Computed values

Bi2Te3-type diindium tritelluride, Se incorporated on the Te sublattice (Se_Te) (6-fold site), 1 out of 21 by r2SCAN+D3(BJ) -> substitutional energy -0.3 eV
Ti₂C (dititanium carbide) [I4₁/amd, no. 141], Li incorporated on the Ti sublattice (Li_Ti), 1 out of 16 by PBEsol -> substitutional energy 2.7 eV
CaCu₂O₄ [Pmna, no. 53], Zn incorporated on the Cu sublattice (Zn_Cu), 1 out of 8 by HSE06 (remark: doubtful: two programs disagree under PBEsol) -> substitutional energy -0.2 eV
YbNi₂B₂C (ytterbium nickel borocarbide) [I4/mmm, no. 139], Ge incorporated on the C sublattice (Ge_C), 1 out of 5 by PET-OMat-S (machine-learned potential) -> substitutional energy 2.7 eV
HfCrSi [Pnma, no. 62], vanadium incorporated on the Hf sublattice, 1 out of 8 by LDA (remark: doubtful: it includes the strain energy of another functional's geometry) -> substitutional energy 1.0 eV
famatinite (Cu₃SbS₄), Cd incorporated on the Sb sublattice (Cd_Sb), 1 out of 4 by optB88-vdW (remark: doubtful: it includes the strain energy of another functional's geometry) -> substitutional energy -0.4 eV
Mg₂C₃ (magnesium sesquicarbide) [C2/m, no. 12], Zn incorporated on the Mg sublattice (Zn_Mg), 1 out of 24 by AM05 (remark: doubtful: it includes the strain energy of another functional's geometry) -> substitutional energy 1.5 eV
wurtz-stannite Ag₂CdSiS₄, Pt incorporated on the Cd sublattice (Pt_Cd), 1 out of 4 by PBEsol -> substitutional energy 2.3 eV
Mn₁₁Si₅ [Pm3̄m, no. 221], Al incorporated on the Si sublattice (Al_Si) (site 1 of 3), 1 out of 10 by PET-OMat-S (machine-learned potential) -> substitutional energy 0.4 eV
AgInZrTe₃ [P1̄, no. 2], S incorporated on the Te sublattice (S_Te) (3-fold site), 1 out of 18 by PET-OMat-S (machine-learned potential) -> substitutional energy -0.6 eV
Y₃ScAl₄ [P4/mmm, no. 123], Zn incorporated on the Al sublattice (Zn_Al) (8-fold site), 1 out of 16 by r2SCAN+D3(BJ) (remark: doubtful: it includes the strain energy of another functional's geometry) -> substitutional energy 0.0 eV
ZrTi2NiSi4 [Pm], W substituting for Zr, 1 in 4 by rVV10 (remark: doubtful: it includes the strain energy of another functional's geometry) -> substitutional energy 1.6 eV
CdIn₂O₄ (cadmium indate) [I4₁/amd, no. 141], Tl incorporated on the Cd sublattice (Tl_Cd), 1 out of 4 by HSE06 (remark: doubtful: it includes the strain energy of another functional's geometry) -> substitutional energy 1.6 eV
Sr₂Rh₂Ga₃ [C2/m, no. 12], Co incorporated on the Rh sublattice (Co_Rh), 1 out of 8 by HSE06 (remark: doubtful: it includes the strain energy of another functional's geometry) -> substitutional energy 2.3 eV
Au₃Ag₂In₃ [C2/m, no. 12], Pb incorporated on the In sublattice (Pb_In) (next to 4 Ag and 6 Au), 1 out of 9 by PBEsol -> substitutional energy 0.5 eV
WAs₂ (tungsten diarsenide) [C2/m, no. 12], Te incorporated on the As sublattice (Te_As) (6-fold site), 1 out of 24 by PBEsol -> substitutional energy 1.3 eV